DFT results

Crystal  Symmetry  System  Theory  Remark  Result
rhombohedral ZnInGaO<sub>4</sub>  R3m, No. 160  Ba<sub>Zn</sub> center, optimal growth conditions for forming the defect  r2SCAN with HSE06 band edges  -  formation energy ΔE<sub>f</sub> with the Fermi level at the center of the bandgap 2.54 eV
monoclinic Hf<sub>3</sub>O<sub>3</sub>N<sub>2</sub>  Cm, No. 8  S<sub>N</sub> center, site at 0.82 0 0.06, multiplicity 2, Wyckoff letter a  r2SCAN with HSE06 band edges  -  E<sub>CBM</sub> - E(-2/-3) 0.08 eV
monoclinic CaAc<sub>2</sub>IrO<sub>6</sub>  P2<sub>1</sub>/c, No. 14  -  r2SCAN  -  Ir spin moment magnitude (with SOC) 0.09 Bohr magnetons; spin contribution to the total magnetic moment with SOC 0.16 μB per formula unit
ScAlO<sub>3</sub> perovskite  Pnma, No. 62  Cl<sub>O</sub> center, Wyckoff position 4c at (0.46, 0.25, 0.62), growth conditions giving the defect its lowest formation energy  r2SCAN with HSE06 band edges  further charges may be stable  formation energy (charge +1, Fermi level at VBM) -0.88 eV
triclinic HgGa<sub>2</sub>SeS<sub>3</sub>  P1, No. 1  -  r2SCAN  -  V<sub>zz</sub>(Hg) 7.99 ×10²¹ V/m²; electric field gradient asymmetry η at the mercury nucleus 0.54; Hg quadrupolar coupling magnitude 74.8 MHz; max. NQR freq. (Hg) 39.2 MHz
Fe6AlSi  P4/mmm  -  r2SCAN  -  energy of the lowest plasmon mode 18.76 eV
Ge2As2Se5  P-3m1  electrons  r2SCAN + SOC  The undoped crystal's own electrons and holes change the coefficient by 10 μV/K or more up to 10¹⁸ per cm³ at 600 K and up to 10¹⁹ at 900 K, and the second set's often at heavier doping and lower temperature too. Those values hang on the gap, and on giving electrons and holes the same relaxation time. r2SCAN usually makes a gap too narrow. HSE06 gives these bands a gap of 0.70 eV  (S²σ/τ)_max at room temperature 20 ×10¹⁰ W/(m K² s); (S²σ/τ)_max at T = 600 K 62 ×10¹⁰ W/(m K² s); (S²σ/τ)_max at T = 900 K 110 ×10¹⁰ W/(m K² s)
tetragonal Ti<sub>2</sub>VPd<sub>9</sub>  P4/mmm, No. 123  -  r2SCAN + SOC  -  orbital magnetic moment of vanadium with spins along c -0.006 Bohr magnetons
Ba2MnPt3Sb4  P-4m2  -  r2SCAN+rVV10  -  V<sub>zz</sub>(Mn) -0.18 ×10²¹ V/m²
rhombohedral CoPt<sub>3</sub>  R-3m, No. 166  -  r2SCAN  -  V<sub>zz</sub>(Co) 1.45 ×10²¹ V/m²; Co quadrupolar coupling magnitude 14.7 MHz; max. NQR freq. (Co) 3.16 MHz
monoclinic SrSc<sub>2</sub>F<sub>8</sub>  C2/m, No. 12  Hf<sub>Sc</sub> center, optimal growth conditions for forming the defect  r2SCAN with HSE06 band edges  further charges may be stable  formation energy ΔE<sub>f</sub> with the Fermi level at the center of the bandgap -2.43 eV
tetragonal Cu<sub>5</sub>Au<sub>2</sub>Ge  I4/mmm, No. 139  -  r2SCAN  -  V<sub>zz</sub>(Au) 3.78 ×10²¹ V/m²; electric field gradient asymmetry η at the gold nucleus 0.00; Au quadrupolar coupling magnitude 50.0 MHz; max. NQR freq. (Au) 25.0 MHz
tetragonal BaAg<sub>2</sub>Hg<sub>2</sub>O<sub>4</sub>  P4/nbm, No. 125  -  r2SCAN  -  V<sub>zz</sub>(Hg) -63.5 ×10²¹ V/m²; electric field gradient asymmetry η at the mercury nucleus 0.17; Hg quadrupolar coupling magnitude 594 MHz; max. NQR freq. (Hg) 299 MHz
tetragonal VMn<sub>2</sub>CoIr<sub>2</sub>Ga<sub>2</sub>  P-4m2, No. 115  -  r2SCAN  -  V<sub>zz</sub>(V) -0.11 ×10²¹ V/m²; V quadrupolar coupling magnitude 0.135 MHz; max. NQR freq. (V) 0.029 MHz
SrPdPtAl5  Imm2  -  r2SCAN  -  electric field gradient asymmetry η at the palladium nucleus 0.08
orthorhombic Ca<sub>3</sub>Ir<sub>2</sub>Zn<sub>3</sub>  Pnma, No. 62  -  r2SCAN  -  V<sub>zz</sub>(Ir) 10.2 ×10²¹ V/m²; electric field gradient asymmetry η at the iridium nucleus 0.98; Ir quadrupolar coupling magnitude 202 MHz; max. NQR freq. (Ir) 116 MHz